{"compound": "Mn2AsP2", "space_group": "P63/mmc", "system": "on the lattice of Mn2SbP2", "method": "LDA", "net magnetization [μ_B/atom]": 0.88}
{"compound": "Sr₂RhO₄", "space_group": "I4/mmm, No. 139", "system": "under 10 GPa pressure", "method": "PBE", "net magnetization [μ_B/atom]": 0.08}
{"compound": "CaFe₂O₄", "space_group": "I4₁/amd, No. 141", "method": "PBE0", "net magnetization [μ_B/atom]": 0.00}
{"compound": "InGaCuO₄", "space_group": "R3m, No. 160", "system": "uniaxial strain ∥ [11-20]: -0.75%", "method": "PBEsol", "net magnetization [μ_B/atom]": 0.14}
{"compound": "CaTiCo₁₀", "space_group": "P6/mmm, No. 191", "system": "-3% equibiaxial strain in (0001)", "method": "PBE", "remark": "doubtful", "net magnetization [μ_B/atom]": 1.13}
{"compound": "MgMnZn8O10", "space_group": "P3m1", "method": "r2SCAN", "net magnetization [μ_B/atom]": 0.25}
{"compound": "westerveldite (FeAs)", "system": "-1.5% equibiaxial strain in (100)", "method": "PBE", "net magnetization [μ_B/atom]": 0.00}
{"compound": "VSnS₃Se", "space_group": "P3m1, No. 156", "method": "PBE+D3(BJ)", "net magnetization [μ_B/atom]": 0.18}
{"compound": "grattarolaite (Fe₃PO₇)", "system": "-2.25% equibiaxial strain in (0001)", "method": "PBEsol", "remark": "not the ground state", "net magnetization [μ_B/atom]": 1.36}
{"compound": "Gd₂CF₂", "space_group": "P-3m1, No. 164", "method": "r2SCAN", "net magnetization [μ_B/atom]": 2.80}
{"compound": "MnCoNiPb", "space_group": "F-43m", "method": "rVV10", "net magnetization [μ_B/atom]": 1.30}
{"compound": "PtPdNi₂", "space_group": "R3m, No. 160", "method": "LDA", "net magnetization [μ_B/atom]": 0.47}
{"compound": "Hf₅CrN₆", "space_group": "P4/mmm, No. 123", "system": "constrained to the Hf₅TiN₆ lattice", "method": "PBEsol", "net magnetization [μ_B/atom]": 0.21}
{"compound": "Eu₂CrMnBi₄", "space_group": "Imm2, No. 44", "method": "PBEsol", "net magnetization [μ_B/atom]": 0.04}
{"compound": "ScTiCu₂", "space_group": "P4/mmm, No. 123", "method": "PBE+D2", "net magnetization [μ_B/atom]": 0.16}
{"compound": "GdNiGe₃", "space_group": "P2/m, No. 10", "method": "PBE+U", "net magnetization [μ_B/atom]": 0.00}
{"compound": "Sr₄Fe₆MoO₁₆", "space_group": "Fmm2, No. 42", "method": "PBE+U", "net magnetization [μ_B/atom]": 0.00}
{"compound": "BaAuFeAs2", "space_group": "F222", "method": "RPBE", "net magnetization [μ_B/atom]": 0.00}
{"compound": "Co₆Pd", "space_group": "C2/m, No. 12", "system": "-1.2% equibiaxial strain in (001)", "method": "PBEsol", "net magnetization [μ_B/atom]": 1.46}
{"compound": "HfZrVSe₆", "system": "2D sheet", "method": "PBEsol", "net magnetization [μ_B/atom]": 0.21}
{"compound": "Eu₃Ni₄In₄", "space_group": "I-43m, No. 217", "method": "PBE", "net magnetization [μ_B/atom]": 1.91}
{"compound": "La₂FeScO₆", "space_group": "P4/mmm, No. 123", "system": "under 10 GPa pressure", "method": "PBE", "net magnetization [μ_B/atom]": 0.24}
{"compound": "Na₂Co₂C₂O₇", "space_group": "Cc, No. 9", "method": "PBE+U", "net magnetization [μ_B/atom]": 0.00}
{"compound": "MnNiSeTe", "space_group": "P3m1", "system": "on the lattice of MnZnSeTe", "method": "LDA", "remark": "doubtful", "net magnetization [μ_B/atom]": 0.80}
{"compound": "AgCrS2", "space_group": "R3m", "system": "+0.75% uniaxial strain along [1-100]", "method": "PBE", "net magnetization [μ_B/atom]": 0.75}
{"compound": "RhCoPt2", "space_group": "C2/m", "system": "+2% uniaxial strain along [001]", "method": "LDA", "net magnetization [μ_B/atom]": 0.65}
{"compound": "K₂MoCl₆", "space_group": "Fm-3m, No. 225", "method": "HSEsol", "net magnetization [μ_B/atom]": 0.22}
{"compound": "double perovskite Gd₂ZnIrO₆", "method": "PBE+U", "net magnetization [μ_B/atom]": 1.30}
{"compound": "NiRh₂F₈", "space_group": "P2₁/c, No. 14", "method": "PBE+U", "net magnetization [μ_B/atom]": 0.26}
{"compound": "Cs₂TlNiF₆", "space_group": "Fm-3m, No. 225", "system": "under 5 GPa pressure", "method": "LDA", "net magnetization [μ_B/atom]": 0.10}
{"compound": "WVS₄", "space_group": "P-6m2, No. 187", "system": "-3% equibiaxial strain in (10-10)", "method": "PBE+D3(BJ)", "net magnetization [μ_B/atom]": 0.10}
{"compound": "MnVN₂Br₂", "space_group": "P-6m2, No. 187", "system": "+0.75% equibiaxial strain in (0001)", "method": "rev-vdW-DF2", "net magnetization [μ_B/atom]": 0.89}